Simulation summary

Q: What does PBEsol on r²SCAN+rVV10 geometries give for a (110) superlattice of rutile TiO2 and GeO2 (1 and 3 cation planes in turn, stress-free, space group Pmmm, the ideal rutile cell's axes a ≤ b) (remark: this method missed its lab check)?
A: The electronic dielectric constant along a is 4.97, the bb component of the electronic dielectric tensor is 4.97 and the optical-frequency dielectric constant for E ∥ c is 5.69.

Q: What does non-spin-polarized r²SCAN+rVV10//rev-vdW-DF2 give for the reaction CH3CH2CH3* → CH3CH2CH2* + H* on CsCl-type RuSi(110) (remark: the same calculation in rev-vdW-DF2 missed its lab check; these minima needn't be the lowest)?
A: The forward energy barrier measured from the nearest reactant-side minimum along the reaction path is 1.045 eV and the reverse activation energy relative to the adjacent product-side local minimum is 0.064 eV.